RPBE//r2SCAN+rVV10 gives the reaction Hf(MeCp)2Me2 → C14H19Hf* + H* (by C-H scission; Hf(MeCp)2Me2 = dimethylbis(methylcyclopentadienyl)hafnium) on clean (111) facet of Cu (slab cell with a surface area of 1.48 nm²) (remark: r2SCAN+rVV10 missed its lab check on barriers) a surface reaction barrier starting from the adsorbed state of 1.82 eV and an apparent activation energy relative to the separated reactants of 2.45 eV.
transition-state theory on optB88-vdW//r2SCAN+rVV10 predicts that the reaction RuCp2 → Ru(C5H5)* + C5H5* (RuCp2 = bis(cyclopentadienyl)ruthenium) on O-precovered W(110) (θ = 0.5 ML, threefold hollows, 2×1 structure) (at a gas pressure of 10 Pa, in a 1.13 nm² simulation cell) (remark: r2SCAN+rVV10 missed its lab check on sticking probabilities; a lower path may exist; the saddle may be that of another motion; with estimated vibrations) has a log10 k_fwd (k_fwd in s⁻¹, adsorbed reactant) at 250 °C of -1.6.
transition-state theory on HSE06-D3(BJ)//r2SCAN+rVV10 gives bis(ethylcyclopentadienyl)ruthenium adsorbed on a full inhibitor layer of aniline (bound by aniline + OH* → C6H6N* + H2O; 4.3 per nm²) on amorphous InGaZnO₄ with 6.9 OH/nm² (slab cell with a surface area of 1.16 nm²) (remark: not checked against measurements; one patch of a glass that a learned potential made; the slab has a lower form; with estimated vibrations) an Arrhenius E_a for molecular desorption at 250 °C of 0.70 eV, a common logarithm of k_des in s⁻¹ for the molecularly adsorbed species leaving intact at 150 °C of 9.8, a common logarithm of k_des in s⁻¹ for the molecularly adsorbed species leaving intact at 250 °C of 11.5 and a common logarithm of k_des in s⁻¹ for the molecularly adsorbed species leaving intact at 350 °C of 12.5.
transition-state theory on optB88-vdW//r2SCAN+rVV10 predicts that the reaction Ru(chd)(CO)2* + H2 → Ru(chd)(CO)2(H2) (which leaves the surface) on AlN(0001), with NH2 on three in four of the top Al atoms and NH3 on the rest, carrying the product of Ru(chd)(CO)3 → Ru(chd)(CO)2* + CO (at a gas pressure of 10 Pa, in a 1.00 nm² simulation cell) (remark: not checked against measurements; a barrierless path may exist; the polar slab has an unscreened field; the surface rearranged as it relaxed) has a log10 of the net rate per site in s⁻¹ at 150 °C, for this reaction in the absence of competing ones of 2.9, a log10 of the net rate per site in s⁻¹ at 250 °C, for this reaction in the absence of competing ones of 3.3, a log10 of the net rate per site in s⁻¹ at 350 °C, for this reaction in the absence of competing ones of 3.6 and a log10 of the net rate per site in s⁻¹ at 450 °C, for this reaction in the absence of competing ones of 3.8.
transition-state theory on r2SCAN+rVV10 gives H2 adsorbed on β-Si3N4(0001) with 6.0 OH and 6.0 NH per nm², carrying the product of O-H* + Ru(cymene)(chd) → O-Ru(cymene)(chd·H)* (slab cell with a surface area of 1.50 nm²) (remark: not checked against measurements; the slab has a lower form) a common logarithm of k_des in s⁻¹ for the molecularly adsorbed species leaving intact at 450 °C of 13.2.
transition-state theory on optB88-vdW//r2SCAN+rVV10 gives the reaction Ru(tmm)(CO)3 → Ru(tmm)(CO)2* + CO (Ru(tmm)(CO)3 = tricarbonyl(trimethylenemethane)ruthenium) on Cl-covered m-HfO₂(1̄11) (terminal: 2.3 nm⁻², bridging: 6.9 nm⁻²) (at a gas pressure of 10 Pa, in a 1.31 nm² simulation cell) (remark: not checked against measurements; includes the strain of a crowded layer) an Arrhenius desorption energy E_des of the gaseous product, T = 250 °C of 0.17 eV and a decadic logarithm of the rate constant for release of the gaseous product from the surface in s⁻¹ at 250 °C of 12.3.
r2SCAN+rVV10 predicts that the reaction Ru(tmm)(CO)3 → C7H5O3Ru* + H* (by C-H scission, and then H2O leaves to the gas; Ru(tmm)(CO)3 = tricarbonyl(trimethylenemethane)ruthenium) at a full inhibitor layer of 3-hexyne (bound by hexyne + H* → C6H11*; 2.8 per nm²), less one molecule per cell, on wz-CoO(0001) with 5.7 bridging OH nm⁻², as a model of the native oxide on cobalt (slab cell with a surface area of 1.40 nm²) (remark: not checked against measurements; from a constrained structure, not a true saddle; the highest top is that of the by-product's leaving; the true top may be higher) has an apparent activation energy relative to the separated reactants of 1.27 eV, a surface reaction barrier starting from the adsorbed state of 1.97 eV and an energy of an earlier top, at which the bonds change (relative to the separated reactants) of 0.32 eV.
transition-state theory on rev-vdW-DF2//r2SCAN+rVV10 predicts that the reaction CoCp(CO)2 → Co(C5H5)(CO)* + CO* (CoCp(CO)2 = dicarbonyl(cyclopentadienyl)cobalt) at a full inhibitor layer of aniline (bound by aniline → C6H6N* + ½ H2; 2.0 per nm²) on clean (0001) facet of Co (at a gas pressure of 10 Pa, in a 1.47 nm² simulation cell) (remark: not checked against measurements; from a constrained structure, not a true saddle; the inhibitors move aside, over an unknown barrier; the top may be a constrained point on the way into the layer; with estimated vibrations) has a log10 of the net rate per site in s⁻¹ at 150 °C, for this reaction in the absence of competing ones of 1.2, a log10 of the net rate per site in s⁻¹ at 250 °C, for this reaction in the absence of competing ones of 0.7 and a log10 of the net rate per site in s⁻¹ at 350 °C, for this reaction in the absence of competing ones of 0.4.
transition-state theory on rev-vdW-DF2//r2SCAN+rVV10 predicts that the reaction LaCp3 → C15H14La* + H* (by C-H scission, on the surface's metal atoms; LaCp3 = tris(cyclopentadienyl)lanthanum) at a full inhibitor layer of aniline (bound by aniline → C6H6N* + ½ H2; 4.5 per nm²), less one molecule per cell, on bare TiN(100) (1.78 nm² cell, gas at 10 Pa) (remark: not checked against measurements; with estimated vibrations) has an Arrhenius activation energy at 250 °C, relative to the adsorbed state of 0.93 eV, a log10 k_fwd (k_fwd in s⁻¹, adsorbed reactant) at 250 °C of 3.7 and a log10 of the reactive sticking coefficient at 250 °C of -6.9.
HSE06-D3(BJ)//r2SCAN+rVV10 gives the reaction Ru(EtCp)* + H2 → RuH* + EtCpH on methylated amorphous SiO2 (a model of SiOCH), with 2.8 Si-CH3 and 1.4 OH per nm², carrying the product of O-H* + Ru(EtCp)(NC4H4) → O-Ru(EtCp)* + pyrrole (1.45 nm² cell) (remark: not checked against measurements; from a constrained structure, not a true saddle; one patch of a glass that a learned potential made; the adsorbed and transition states count from slightly different forms of the surface; the reference surface relaxed to a lower form; the slab may have a lower form) a surface reaction barrier starting from the adsorbed state of 1.20 eV.
HSE06-D3(BJ)//r2SCAN+rVV10 gives the reaction Ge-H* + HfCp(NMe2)3 → Ge-Hf(C5H5)(NMe2)2* + HNMe2 (HfCp(NMe2)3 = (cyclopentadienyl)tris(dimethylamido)hafnium) on Si0.5Ge0.5(100)-(2×1), with one H on each dimer atom (1.22 nm² cell) (remark: r2SCAN+rVV10 missed its lab check on barriers; one random arrangement of the alloy) a surface reaction barrier starting from the adsorbed state of 0.30 eV and an apparent activation energy relative to the separated reactants of -0.53 eV.
optB88-vdW//r2SCAN+rVV10 gives the reaction [C6H5N]H* + Hf(NMe2)4 → [C6H5N]Hf(NMe2)3* + HNMe2 (Hf(NMe2)4 = tetrakis(dimethylamido)hafnium) at a full inhibitor layer of aniline (bound by aniline → C6H6N* + ½ H2; 3.3 per nm²) on clean (101̄0) facet of Ru (slab cell with a surface area of 0.92 nm²) (remark: not checked against measurements; crowded by its periodic images; its electronic state is in doubt; r2SCAN+rVV10's magnetism here may be an artefact) a surface reaction barrier starting from the adsorbed state of 1.50 eV.